Computed values

We ran optB86b-vdW on BiOS (Cmce, No. 64) and found that its E_f is -0.89 eV/atom. We ran r²SCAN on MnPtO4 (P21/c, No. 14) and found that its E_f is -1.31 eV/atom. We ran r²SCAN on Sc3IrO6 (R-3, No. 148) and found that its E_f is -3.03 eV/atom. When Nb2PdTe6 (C2/m, No. 12) is calculated with vdW-DF-cx, the E_f is -0.40 eV/atom. We ran r²SCAN on Zr4TiN5 (I4/m) and found that its E_f is -1.90 eV/atom. We ran r²SCAN on Ag2MgSiSe3S (Pc) and found that its E_f is -0.67 eV/atom. We ran r2SCAN+U on K2MnO4 (Pnma) and found that its E_f is -1.69 eV/atom. When K2MnO4 (Pnma) is measured, the formation enthalpy is -1180 kJ/mol (orthorhombic). We ran r²SCAN on Zr3AlC (Cmcm, No. 63) and found that its E_f is -0.68 eV/atom. We ran r²SCAN on Bi3TaO7 (P-1, No. 2) and found that its E_f is -1.92 eV/atom. We ran r2SCAN+rVV10 on Au2BiSb3 (R-3, No. 148) and found that its E_f is -0.04 eV/atom. We ran r2SCAN+rVV10 on Cu2FeSn3S8 (R-3m, No. 166) and found that its E_f is -0.51 eV/atom. We ran HSE on ordered Cd0.8Zn0.2Se (R3m, No. 160) and found that its E_f is -0.77 eV/atom. When orthorhombic Cu2MnGeSe4 is calculated with r²SCAN, the E_f is -0.45 eV/atom. When TeSe (P1, No. 1) is calculated with r2SCAN+rVV10, the E_f is -0.01 eV/atom. When CsCu3Te3 (Pm-3n, No. 223) is calculated with r²SCAN, the E_f is -0.42 eV/atom. We ran r²SCAN on Ag2S (Cmcm, No. 63) and found that its E_f is -0.12 eV/atom. Measurements on Ag2S (α, orthorhombic, P21/c) find a formation enthalpy of -32.6 kJ/mol (298 K).